harmonic transition-state theory on RPBE//rev-vdW-DF2 run on loss of one H atom from adsorbed CH2CHCHCH to the Ir(100) surface, leaving CH2CHCCH* and H* finished: decadic logarithm of the forward rate coefficient in s⁻¹ at 200 °C = 9.9, decadic logarithm of the forward rate coefficient in s⁻¹ at 300 °C = 10.4, decadic logarithm of the forward rate coefficient in s⁻¹ at 400 °C = 10.8, log10 of the site-normalized backward rate constant in s⁻¹ at unit coverages, 300 °C = 6.7
harmonic transition-state theory on RPBE//rev-vdW-DF2 run on step from cyclo[C(O)CHCH2CHCHCHCHCH]* and O* (initial state) to cyclo[C(O)CCH2CHCHCHCHCH]* and OH* (final state) on the Rh(100) facet finished: log10 of the forward rate constant in s⁻¹ at 200 °C, per site at unit coverages = 3.0, log10 of the forward rate constant in s⁻¹ at 300 °C, per site at unit coverages = 4.6, log10 of the forward rate constant in s⁻¹ at 400 °C, per site at unit coverages = 5.8, log10 of the site-normalized backward rate constant in s⁻¹ at unit coverages, 300 °C = 7.9
harmonic transition-state theory on RPBE//rev-vdW-DF2 run on splitting of Ni(CO)4* into Ni(CO)3* and CO* on the Ni2Al3(10-11) surface with aluminum as the outermost layer finished: decadic logarithm of the forward rate coefficient in s⁻¹ at 200 °C = 9.9, decadic logarithm of the forward rate coefficient in s⁻¹ at 300 °C = 10.3, decadic logarithm of the forward rate coefficient in s⁻¹ at 400 °C = 10.6, log10 of the reaction probability per gas-surface collision at 300 °C = -5.7
harmonic transition-state theory on optB88-vdW//rev-vdW-DF2 run on decomposition CH2C(C)CH* → CH2CC* + CH* on θ-CuAl2(101) with Al/Cu termination (remark: the same calculation in rev-vdW-DF2 missed its lab check on barriers) finished: decadic logarithm of the forward rate coefficient in s⁻¹ at 200 °C = -1.9, decadic logarithm of the forward rate coefficient in s⁻¹ at 300 °C = 0.8, decadic logarithm of the forward rate coefficient in s⁻¹ at 400 °C = 2.7, log10 of the site-normalized backward rate constant in s⁻¹ at unit coverages, 300 °C = 5.6
harmonic transition-state theory on r2SCAN+rVV10//rev-vdW-DF2 run on CH3CH2I* → C2H5* + I* on Mo(110) precovered with 2.9 (CH3)3CN/nm², lateral cell area: 1.75 nm² (remark: the same calculation in rev-vdW-DF2 missed its lab check on clean surfaces' barriers) finished: decadic logarithm of the forward rate coefficient in s⁻¹ at 200 °C = 9.9, decadic logarithm of the forward rate coefficient in s⁻¹ at 300 °C = 10.3, decadic logarithm of the forward rate coefficient in s⁻¹ at 400 °C = 10.7, log10 of the site-normalized backward rate constant in s⁻¹ at unit coverages, 300 °C = -9.2
harmonic transition-state theory on optB88-vdW//rev-vdW-DF2 run on reaction Ru(dmbd)(CO)3* → Ru(CO)3* + dmbd* on Ru(10-15) precovered with 5.9 O per nm², 1.69 nm² cell, dmbd: 2,3-dimethylbutadiene (remark: the same calculation in rev-vdW-DF2 missed its lab check on clean surfaces' barriers; the layer rearranges into a higher form than its reference, and a lower one may exist; the search may have missed a lower arrangement of the layer; a lower path, on which other bonds change too, may exist; DFT didn't follow the whole path; may be too fast, as any rise to the separated fragments isn't counted) finished: decadic logarithm of the forward rate coefficient in s⁻¹ at 200 °C = 4.5, decadic logarithm of the forward rate coefficient in s⁻¹ at 300 °C = 6.3, decadic logarithm of the forward rate coefficient in s⁻¹ at 400 °C = 7.6, base-10 logarithm of the reaction probability per incident gas molecule at 300 °C, if not blocked by the layer = 0.0
harmonic transition-state theory on optB88-vdW//rev-vdW-DF2 run on reaction Ru(Me-amd)2(CO)2* → Ru(CH3NC(CH3)NCH2)(Me-amd)(CO)2* + H* on Al-terminated RuAl(100) precovered with 1.9 Me-amd per nm², 1.61 nm² cell, Me-amd: N,N'-dimethylacetamidinate (remark: the same calculation in rev-vdW-DF2 missed its lab check on clean surfaces' barriers; may be too fast, as any rise to the separated fragments isn't counted) finished: decadic logarithm of the forward rate coefficient in s⁻¹ at 200 °C = -0.1, decadic logarithm of the forward rate coefficient in s⁻¹ at 300 °C = 2.3, decadic logarithm of the forward rate coefficient in s⁻¹ at 400 °C = 3.9
harmonic transition-state theory on rev-vdW-DF2 run on SiHN(CH3)2* → SiN(CH3)2* + H* on the Ni/Si-terminated NiSi(010) surface (lattice parameters b < a < c) (remark: this method missed its lab check on barriers) finished: decadic logarithm of the forward rate coefficient in s⁻¹ at 200 °C = 7.3, decadic logarithm of the forward rate coefficient in s⁻¹ at 300 °C = 8.7, decadic logarithm of the forward rate coefficient in s⁻¹ at 400 °C = 9.7, log10 of the site-normalized backward rate constant in s⁻¹ at unit coverages, 300 °C = 8.2
harmonic transition-state theory on optB88-vdW//rev-vdW-DF2 run on reaction Sc(Me-amd)Cp2* → Sc(cyclo[CCHCHCHCH])(Me-amd)(Cp)* + H* on Al/Sc-terminated Al3Sc(111) precovered with 6.9 H per nm², 2.03 nm² cell, Me-amd: N,N'-dimethylacetamidinate (remark: the same calculation in rev-vdW-DF2 missed its lab check on clean surfaces' barriers; the surface itself rearranges; the search may have missed a lower arrangement of the layer; may be too fast, as any rise to the separated fragments isn't counted) finished: decadic logarithm of the forward rate coefficient in s⁻¹ at 200 °C = 1.0, decadic logarithm of the forward rate coefficient in s⁻¹ at 300 °C = 3.0, decadic logarithm of the forward rate coefficient in s⁻¹ at 400 °C = 4.4, base-10 logarithm of the reaction probability per incident gas molecule at 300 °C, if not blocked by the layer = -6.5
harmonic transition-state theory on optB88-vdW//rev-vdW-DF2 run on reaction Co(tmeda)Cl* → CoCl* + tmeda* on Co/Si-terminated CoSi(100), tmeda: tetramethylethylenediamine (remark: the same calculation in rev-vdW-DF2 missed its lab check on barriers) finished: decadic logarithm of the forward rate coefficient in s⁻¹ at 200 °C = 7.7, decadic logarithm of the forward rate coefficient in s⁻¹ at 300 °C = 8.7, decadic logarithm of the forward rate coefficient in s⁻¹ at 400 °C = 9.5, log10 of the site-normalized backward rate constant in s⁻¹ at unit coverages, 300 °C = 8.8
harmonic transition-state theory on r2SCAN+rVV10//rev-vdW-DF2 run on reaction Zr(CH3O)(MeCp)2(CH3)* + H* → Zr(CH3O)(MeCp)2* + CH4* on Si-terminated ZrSi2(021) (axes c < a < b) (remark: the same calculation in rev-vdW-DF2 missed its lab check on barriers; the saddle is only one stage's, and another may be higher; DFT didn't follow the whole path) finished: log10 of the forward rate constant in s⁻¹ at 200 °C, per site at unit coverages = -5.3, log10 of the forward rate constant in s⁻¹ at 300 °C, per site at unit coverages = -1.9, log10 of the forward rate constant in s⁻¹ at 400 °C, per site at unit coverages = 0.4, log10 of the site-normalized backward rate constant in s⁻¹ at unit coverages, 300 °C = -5.3
harmonic transition-state theory on optB88-vdW//rev-vdW-DF2 run on reaction AlH2(MeCp)* → AlH2* + (MeCp)* on Al-terminated D023-ZrAl3(110) (remark: the same calculation in rev-vdW-DF2 missed its lab check on barriers) finished: decadic logarithm of the forward rate coefficient in s⁻¹ at 200 °C = 6.9, decadic logarithm of the forward rate coefficient in s⁻¹ at 300 °C = 8.0, decadic logarithm of the forward rate coefficient in s⁻¹ at 400 °C = 8.8, log10 of the site-normalized backward rate constant in s⁻¹ at unit coverages, 300 °C = 10.6, log10 of the reaction probability per gas-surface collision at 300 °C = 0.0